First-principles data

According to DFT-HSE06, AlGa2N2P (P63mc, no. 186) (uniaxial strain ε = -1.5% along [1-100]) has a calculated band gap of 0.0 eV. According to DFT-HSE06, LaMoO4 (I41/amd, no. 141) has a largest spin moment on one atom of 0.437 μB. According to WC, Hg2MgTe6Zn3 (P3m1, no. 156) (remark: doubtful: it includes the strain energy of another functional's geometry) has an energy of formation of -0.4 eV/atom. At the LAK level, BaNiO8S2 (R-3, no. 148) (lattice fixed to that of BaNiSe2O8) shows a net moment of 0.2 μB/atom. At the rev-vdW-DF2 level, bismuth disulfide (C2/m, no. 12) (uniaxial strain ε = +0.8% along [001]) shows a hole mass (harmonic mean over directions) of 0.316 m_e, an energy relative to the unstrained cell of 0.164 meV/atom and a uniaxial stress, positive in tension of 0.345 GPa. At the DFT-r2SCAN level, TiPd2NiGe2 (P-4m2) shows a volume of 15 Å³/atom. At the r²SCAN+SOC level, Br3KYb (Pm-3m, no. 221) (-0.75% (111) biaxial strain) shows a mean electron mass of 0.38 m_e. According to DFT-r2SCAN, ordered Hg0.25Zn0.75S (Amm2, no. 38) (Ima2 ordering) has a volume of 21 Å³/atom. At the HSE06+D3 level, C16H4Cl4N4 (P-1) shows a calculated smallest direct gap of 2.383 eV. At the DFT-PBEsol level, Bi2OSSr5 (P4/mmm, no. 123) shows a volume of 31 Å³/atom. At the r²SCAN+D3(BJ) level, C20H17ClN2O4 (P1) (at 4 GPa) (remark: doubtful) shows a mean electron mass of 4.64 m_e. At the DFT-PBEsol level, CoHfInPd (P42/mmc, no. 131) (remark: doubtful) shows a net moment of 0.2 μB/atom. At the DFT-HSE06 level, B2 PtTi (Pm-3m, no. 221) (remark: doubtful: it includes the strain energy of another functional's geometry) shows an energy relative to the Pmma structure of 189.3 meV/atom. According to DFT-PBEsol, Ga6SSeTe (Cm, no. 8) has a calculated band gap of 0.0 eV. According to PET-OMat-S (machine-learned potential), Al4Cu3La2Mg (P-4m2, no. 115) (-3.6% (100) biaxial strain) has a volume of 19 Å³/atom. At the PET-OMat-S (machine-learned potential) level, Mg4SSe2Te (C222, no. 21) shows a volume of 28 Å³/atom.